Computed values

At the HSE06 on r2SCAN geometries level, an O atom (bonded to 2 Ga and 1 Zn; 2.81 Å from the defect) at an O vacancy (charge +2; the missing O was bonded to 3 Ga and 1 Zn; nearest metals Ga at 2.4 Å, Ga at 2.4 Å, Ga at 2.5 Å, Zn at 2.7 Å and Zn at 3.0 Å) in amorphous Ga-Zn oxide (Ga:Zn = 2:1) (remark: such values missed their lab check; a learned potential made the glass; includes a lasting rearrangement of the glass) shows an oxygen-17 quadrupolar coupling C_Q of -5.55 MHz.
At the optB88-vdW//rev-vdW-DF2 level, the decomposition of surface-bound CH₂C(C)CH₂ to surface-bound CH₂CC and CH₂ on aluminum-terminated NiAl(100) (remark: not checked against measurements) shows a surface reaction energy ΔE, each adsorbate in its own cell of 0.09 eV.
At the one-shot HSE06 on r2SCAN+rVV10 orbitals and geometries level, a free-standing (101̄0) film of 4 cation layers cut from hexagonal (P-3m1) La₂O₃ (indexed using lattice parameters 3.9, 3.9 and 6.1 Å, 2×1 simulation cell, 2 H₂O per 48 Å² added to each of the two surfaces) (remark: not checked against measurements; sensitive to the arrangement of H; the k-mesh can miss a band edge) shows a surface ionization potential on the side where the vacuum level lies higher of 6.30 eV, an ionisation energy on the lower-vacuum-level side of 6.07 eV, an electron affinity E_ea of the termination with the higher vacuum energy of 0.95 eV, an E_EA on the low-vacuum-level side of the slab of 0.73 eV and a theoretical E_g (counting any surface states) of 5.3 eV.
At the HSE06-D3(BJ)//r2SCAN+rVV10 level, the etch step (*Br)(*OH)GaBr2 → the surface without it + GaBr3(g) (GaBr3 leaving; once the site has reacted with 3 HBr) on bare amorphous InGaZnO4 (at the Ga that starts bonded to O at 1.93, Br at 2.28, Br at 2.28 and Br at 2.39 Å, whose 1.93 Å bond breaks, 1.16 nm² cell) (remark: one patch of a glass that a learned potential made) shows a theoretical thin-slab bandgap (before the etch step, surface states included) of 2.98 eV, a vacuum-referenced highest occupied eigenvalue of the slab prior to the step of -7.90 eV, a pre-reaction lowest unoccupied energy level of the slab with respect to vacuum of -4.93 eV, a theoretical E_g (thin slab with surface states, after the step, any gaseous product desorbed) of 2.91 eV, a top of the slab's occupied states relative to vacuum at the end of the step, with any evolved gas removed of -7.87 eV and a position of the slab's lowest empty electronic level after the step and loss of any gaseous product (vacuum level set to zero) of -4.96 eV.